Pb3O4 (P42/mbc) (face: (0 0 1)) was studied in a learned potential, on slabs that it relaxed and DFT didn't, where its area-weighted surface energy of the Wulff shape (MLIP-relaxed slabs, no DFT relaxation) equals 0.52 J/m^2, its surface area share of the dominant form in the equilibrium morphology (slabs relaxed by ML potential, not DFT) equals 52 %, its Wulff shape flatness (MLIP-relaxed slabs, no DFT relaxation) equals 1, its elongation of the Wulff construction from slabs optimized with a machine learning interatomic potential but not with DFT equals 2.06, its ECS sphericity from MLFF-relaxed slabs without DFT relaxation equals 0.87 and its A({001})/A_total in the Wulff construction (slabs relaxed by MLIP only, not DFT) equals 0.00 %.
Tl3Sr5H (No. 140) (face: (0 0 1)) was studied in a learned potential, on slabs that it relaxed and DFT didn't, where its area-weighted surface energy of the Wulff shape (MLIP-relaxed slabs, no DFT relaxation) equals 0.60 J/m^2, its surface area share of the dominant form in the equilibrium morphology (slabs relaxed by ML potential, not DFT) equals 34 %, its Wulff shape flatness (MLIP-relaxed slabs, no DFT relaxation) equals 1.11, its elongation of the Wulff construction from slabs optimized with a machine learning interatomic potential but not with DFT equals 1, its ECS sphericity from MLFF-relaxed slabs without DFT relaxation equals 0.96 and its A({001})/A_total in the Wulff construction (slabs relaxed by MLIP only, not DFT) equals 3 %.
chalcopyrite CuAlSe2 (I-42d) was studied in a learned potential, on slabs that it relaxed and DFT didn't, where its area-weighted surface energy of the Wulff shape (MLIP-relaxed slabs, no DFT relaxation) equals 0.64 J/m^2, its surface area share of the dominant form in the equilibrium morphology (slabs relaxed by ML potential, not DFT) equals 54 %, its Wulff shape flatness (MLIP-relaxed slabs, no DFT relaxation) equals 1, its elongation of the Wulff construction from slabs optimized with a machine learning interatomic potential but not with DFT equals 1.28 and its ECS sphericity from MLFF-relaxed slabs without DFT relaxation equals 0.92.
Within a learned potential, on slabs that it relaxed and DFT didn't, Na3SF (No. 204) is found to have an area-weighted surface energy of the Wulff shape (MLIP-relaxed slabs, no DFT relaxation) of 0.39 J/m^2, a surface area share of the dominant form in the equilibrium morphology (slabs relaxed by ML potential, not DFT) of 99 %, a Wulff shape flatness (MLIP-relaxed slabs, no DFT relaxation) of 1, an elongation of the Wulff construction from slabs optimized with a machine learning interatomic potential but not with DFT of 1 and an ECS sphericity from MLFF-relaxed slabs without DFT relaxation of 0.91.
VSiAs (Pnma) was studied in a learned potential, on slabs that it relaxed and DFT didn't, where its area-weighted surface energy of the Wulff shape (MLIP-relaxed slabs, no DFT relaxation) equals 1.82 J/m^2, its surface area share of the dominant form in the equilibrium morphology (slabs relaxed by ML potential, not DFT) equals 25 %, its Wulff shape flatness (MLIP-relaxed slabs, no DFT relaxation) equals 1.07, its elongation of the Wulff construction from slabs optimized with a machine learning interatomic potential but not with DFT equals 1.03 and its ECS sphericity from MLFF-relaxed slabs without DFT relaxation equals 0.96.
BiRhNa (No. 139) (face: (0 0 1)) was studied in a learned potential, on slabs that it relaxed and DFT didn't, where its area-weighted surface energy of the Wulff shape (MLIP-relaxed slabs, no DFT relaxation) equals 0.52 J/m^2, its surface area share of the dominant form in the equilibrium morphology (slabs relaxed by ML potential, not DFT) equals 55 %, its Wulff shape flatness (MLIP-relaxed slabs, no DFT relaxation) equals 2.88, its elongation of the Wulff construction from slabs optimized with a machine learning interatomic potential but not with DFT equals 1, its ECS sphericity from MLFF-relaxed slabs without DFT relaxation equals 0.78 and its A({001})/A_total in the Wulff construction (slabs relaxed by MLIP only, not DFT) equals 55 %.
SnCsAsTe (No. 31) was studied in a learned potential, on slabs that it relaxed and DFT didn't, where its area-weighted surface energy of the Wulff shape (MLIP-relaxed slabs, no DFT relaxation) equals 0.25 J/m^2, its surface area share of the dominant form in the equilibrium morphology (slabs relaxed by ML potential, not DFT) equals 42 %, its Wulff shape flatness (MLIP-relaxed slabs, no DFT relaxation) equals 1.48, its elongation of the Wulff construction from slabs optimized with a machine learning interatomic potential but not with DFT equals 1.49 and its ECS sphericity from MLFF-relaxed slabs without DFT relaxation equals 0.85.
Bi3SnTi6Cs (No. 12) was studied in a learned potential, on slabs that it relaxed and DFT didn't, where its area-weighted surface energy of the Wulff shape (MLIP-relaxed slabs, no DFT relaxation) equals 0.34 J/m^2, its surface area share of the dominant form in the equilibrium morphology (slabs relaxed by ML potential, not DFT) equals 78 %, its Wulff shape flatness (MLIP-relaxed slabs, no DFT relaxation) equals 6.39, its elongation of the Wulff construction from slabs optimized with a machine learning interatomic potential but not with DFT equals 1.02 and its ECS sphericity from MLFF-relaxed slabs without DFT relaxation equals 0.54.
Within a learned potential, on slabs that it relaxed and DFT didn't, Cu3Ta7O19 (P63/m) is found to have an area-weighted surface energy of the Wulff shape (MLIP-relaxed slabs, no DFT relaxation) of 1.47 J/m^2, a surface area share of the dominant form in the equilibrium morphology (slabs relaxed by ML potential, not DFT) of 30 %, a Wulff shape flatness (MLIP-relaxed slabs, no DFT relaxation) of 1, an elongation of the Wulff construction from slabs optimized with a machine learning interatomic potential but not with DFT of 1.38 and an ECS sphericity from MLFF-relaxed slabs without DFT relaxation of 0.94.
Within a learned potential, on slabs that it relaxed and DFT didn't, rutile CrO2 (P42/mnm) (face: (0 0 1)) is found to have an area-weighted surface energy of the Wulff shape (MLIP-relaxed slabs, no DFT relaxation) of 1.18 J/m^2, a surface area share of the dominant form in the equilibrium morphology (slabs relaxed by ML potential, not DFT) of 43 %, a Wulff shape flatness (MLIP-relaxed slabs, no DFT relaxation) of 1, an elongation of the Wulff construction from slabs optimized with a machine learning interatomic potential but not with DFT of 1.17, an ECS sphericity from MLFF-relaxed slabs without DFT relaxation of 0.95 and an A({001})/A_total in the Wulff construction (slabs relaxed by MLIP only, not DFT) of 9 %.
Within a learned potential, on slabs that it relaxed and DFT didn't, Ba11Ir4O24 (I41/a) is found to have an area-weighted surface energy of the Wulff shape (MLIP-relaxed slabs, no DFT relaxation) of 0.90 J/m^2, a surface area share of the dominant form in the equilibrium morphology (slabs relaxed by ML potential, not DFT) of 61 %, a Wulff shape flatness (MLIP-relaxed slabs, no DFT relaxation) of 1, an elongation of the Wulff construction from slabs optimized with a machine learning interatomic potential but not with DFT of 1.01 and an ECS sphericity from MLFF-relaxed slabs without DFT relaxation of 0.94.
Within a learned potential, on slabs that it relaxed and DFT didn't, KBiO3 (Pnma) is found to have an area-weighted surface energy of the Wulff shape (MLIP-relaxed slabs, no DFT relaxation) of 0.52 J/m^2, a surface area share of the dominant form in the equilibrium morphology (slabs relaxed by ML potential, not DFT) of 48 %, a Wulff shape flatness (MLIP-relaxed slabs, no DFT relaxation) of 1.21, an elongation of the Wulff construction from slabs optimized with a machine learning interatomic potential but not with DFT of 1.24 and an ECS sphericity from MLFF-relaxed slabs without DFT relaxation of 0.89.